Calculated properties

1. TaMoO5 in C2/c: r2SCAN+U shifted to the HSE06 gap refractive index at long wavelengths 2.52, electronic permittivity 6.36, refractive index at 589 nm 2.75, birefringence at long wavelengths 0.562, birefringence at 589 nm 0.756, onset of direct absorption at 1 per μm 1.84 eV
2. Ba3Pb2(BO3)3Br in C2221: r2SCAN shifted to the HSE06 gap with spin–orbit coupling refractive index at long wavelengths 1.94, electronic permittivity 3.77, refractive index at 589 nm 2.00, birefringence at long wavelengths 0.013, birefringence at 589 nm 0.018, Abbe number 24
3. GdIrBr6 in C2, #5: r2SCAN+rVV10 shifted to the HSE06 gap refractive index at long wavelengths 2.11, electronic permittivity 4.44, refractive index at 589 nm 2.19, birefringence at long wavelengths 0.049, birefringence at 589 nm 0.062, Abbe number 16
4. BaZnOSe in Cmcm, #63: r2SCAN shifted to the HSE06 gap refractive index at long wavelengths 2.23, electronic permittivity 4.99, refractive index at 589 nm 2.33, birefringence at long wavelengths 0.178, birefringence at 589 nm 0.221, Abbe number 17
5. LaClF2 in Cmcm, #63: r2SCAN shifted to the HSE06 gap refractive index at long wavelengths 1.69, electronic permittivity 2.84, refractive index at 589 nm 1.70, birefringence at long wavelengths 0.081, birefringence at 589 nm 0.088, Abbe number 62
6. Rb2NiCl5 in I4mm: r2SCAN+U+rVV10 shifted to the HSE06 gap refractive index at long wavelengths 2.07, electronic permittivity 4.27, refractive index at 589 nm 1.60, birefringence at long wavelengths 0.384, birefringence at 589 nm 0.658, onset of direct absorption at 1 per μm 1.64 eV
7. RbWCl6 in C2/c, #15: r2SCAN+U+rVV10 shifted to the HSE06 gap refractive index at long wavelengths 2.12, electronic permittivity 4.50, refractive index at 589 nm 2.42, birefringence at long wavelengths 0.069, birefringence at 589 nm 0.143, onset of direct absorption at 1 per μm 1.49 eV
8. RbNbCl6 in C2/c: r2SCAN+rVV10 shifted to the HSE06 gap refractive index at long wavelengths 2.04, electronic permittivity 4.15, refractive index at 589 nm 2.16, birefringence at long wavelengths 0.022, birefringence at 589 nm 0.038, Abbe number 9.6
9. Rb3Bi3ZrS8 in R-3m: r2SCAN shifted to the HSE06 gap with spin–orbit coupling refractive index at long wavelengths 2.72, electronic permittivity 7.41, refractive index at 589 nm 3.28, birefringence at long wavelengths 0.425, birefringence at 589 nm 0.874, onset of direct absorption at 1 per μm 2.31 eV
10. Cs2NaAsF6 in Fm-3m: r2SCAN shifted to the HSE06 gap refractive index at long wavelengths 1.62, electronic permittivity 2.63, refractive index at 589 nm 1.64, Abbe number 43, onset of direct absorption at 1 per μm 6.10 eV, theoretical onset above band gap 0.09 eV
11. PbP6N12H4 in Fmm2, #42: r2SCAN shifted to the HSE06 gap refractive index at long wavelengths 1.99, electronic permittivity 3.97, refractive index at 589 nm 2.03, birefringence at long wavelengths 0.014, birefringence at 589 nm 0.016, Abbe number 37
12. SrPbSiO4 in P212121: r2SCAN shifted to the HSE06 gap with spin–orbit coupling refractive index at long wavelengths 1.96, electronic permittivity 3.85, refractive index at 589 nm 2.01, birefringence at long wavelengths 0.035, birefringence at 589 nm 0.046, Abbe number 26